DFT results

When an O atom (bonded to 1 In, 1 Ga and 1 Zn; 3.93 Å from the defect) at an O vacancy holding one H (charge -1; as H on metal; the missing O was bonded to 3 In; nearest metals In at 1.9 Å, In at 2.0 Å, In at 2.2 Å, Zn at 3.0 Å and In at 3.1 Å) in a-InGaZnO4 is calculated with DFT (r2SCAN) (remark: not checked against measurements; a learned potential made the glass; it may ionize in a larger cell; metals trap two of the electrons, and in HSE06 such forms are almost never as stable as charge +1; without the cell's charged background, about 0.2 eV higher per unit of positive charge; with the core hole its sign may differ), the initial-state O 1s binding-energy shift (relative to its element's mean in the defect-free film) is -0.35 eV and the initial-state O 1s binding-energy shift (relative to the same atom without the defect) is 0.17 eV.